First-principles data

potassium sodium manganese oxide KNaMn2O4 [#4] | r²SCAN+U+rVV10 | volume: 12.1 Å³ per atom